Calculated properties

Li$_2$HgNiF$_6$ (P2$_1$/c); HSE06 hybrid DFT; calculated least direct gap 3.75 eV; calculated band gap with spin-orbit coupling 3.71 eV
ZrTi3Se8 (R-3m); HSE06 hybrid DFT; calculated least direct gap 0.12 eV; calculated band gap with spin-orbit coupling 0.00 eV
Cu(CO)(HSO₄) (P2₁/c); HSE06 hybrid DFT; calculated least direct gap 5.25 eV; calculated band gap with spin-orbit coupling 5.05 eV
K$_2$SeI$_6$ (I4/m); HSE06 hybrid DFT; calculated least direct gap 1.89 eV; calculated band gap with spin-orbit coupling 1.62 eV; calculated least direct gap with spin-orbit coupling 1.71 eV
GaMoO4 (I41md); GW (G0W0 from r2SCAN); calculated least direct gap 2.10 eV; calculated band gap with spin-orbit coupling 1.88 eV; quasiparticle weight at valence top 0.73; quasiparticle weight at conduction bottom 0.74
Rb$_4$Br$_3$F (P2/c); r2SCAN+rVV10; calculated least direct gap 4.66 eV
Rb$_3$Ac(AsO$_4$)$_2$ (P-3m1); HSE06 hybrid DFT; calculated least direct gap 5.48 eV; calculated band gap with spin-orbit coupling 5.43 eV; calculated least direct gap with spin-orbit coupling 5.43 eV
Sm3TaO7 (C2221); GW (G0W0 from r2SCAN) (remark: 4f levels left out); calculated least direct gap 5.99 eV; quasiparticle weight at valence top 0.77; quasiparticle weight at conduction bottom 0.81; calculated band gap with spin-orbit coupling 5.62 eV; calculated least direct gap with spin-orbit coupling 5.87 eV
Lu$_2$Cu$_2$O$_5$ (Pna2$_1$); HSE06 hybrid DFT; calculated least direct gap 3.66 eV
C8H24FeN2Se10Sn4 (I-4); HSE06 hybrid DFT; calculated least direct gap 2.03 eV; calculated band gap with spin-orbit coupling 2.03 eV
RbLi2Sb (Pmmn); HSE06 hybrid DFT; calculated least direct gap 1.41 eV; calculated band gap with spin-orbit coupling 1.35 eV; calculated least direct gap with spin-orbit coupling 1.35 eV
PdSBrCl (P-1); HSE06 hybrid DFT; calculated least direct gap 2.49 eV; calculated band gap with spin-orbit coupling 2.33 eV
CuF$_2$ (copper(II) fluoride) (Cmmm); HSE06 hybrid DFT; calculated least direct gap 4.70 eV
Sr2(OH)2ICl (P3m1); r2SCAN meta-GGA; calculated least direct gap 3.84 eV; calculated band gap with spin-orbit coupling 3.50 eV
Ag$_3$SbI$_2$F$_6$ (C2/m); HSE06 hybrid DFT; calculated least direct gap 2.86 eV; calculated band gap with spin-orbit coupling 2.81 eV; calculated least direct gap with spin-orbit coupling 2.83 eV
KMg$_2$ReN$_4$ (Pmn2$_1$); HSE06 hybrid DFT; calculated least direct gap 3.76 eV; calculated band gap with spin-orbit coupling 3.47 eV; calculated least direct gap with spin-orbit coupling 3.71 eV